When amorphous 79.3ZnO–14.9Ga₂O₃–5.7SnO₂ (mol%) is calculated with r2SCAN with HSE06's shift (remark: a learned potential made the glass), the refractive index at 633 nm is 2.005.
We ran r2SCAN on amorphous Al63Si37 oxynitride with 47% N (remark: a learned potential made the glass) and found that its static dielectric constant is 8.81.
We ran r2SCAN on amorphous 46.2Ta₂O₅–30.8BaO–7.7La₂O₃–15.4SiO₂ (mol%) (remark: a learned potential made the glass) and found that its static dielectric constant is 17.2.
We ran r2SCAN on amorphous Co₆₇B₂₈C₅ alloy (remark: a learned potential made the glass) and found that its density is 7.943 g/cm³, its mean coordination is 11.6, its mean bond length is 2.329 Å and its formation energy is 0.0397 eV/atom.
When amorphous 53GeO₂–47ZrO₂ (mol%) is calculated with r2SCAN (remark: a learned potential made the glass), the static dielectric constant is 13.2.
When amorphous Al64Zr36 oxynitride with 46% N is calculated with r2SCAN with HSE06's shift (remark: a learned potential made the glass), the calculated Tauc gap is 3.64 eV and the refractive index at 633 nm is 2.166.
When a-Mo₇₄N₁₄Co₁₂ is calculated with r2SCAN (remark: a learned potential made the glass), the density is 9.510 g/cm³, the mean coordination is 11.7, the mean bond length is 2.736 Å and the formation energy is 0.129 eV/atom.
When amorphous 52SnO₂–27ZnO–21GeO₂ (mol%) is calculated with r2SCAN (remark: a learned potential made the glass), the static dielectric constant is 12.7.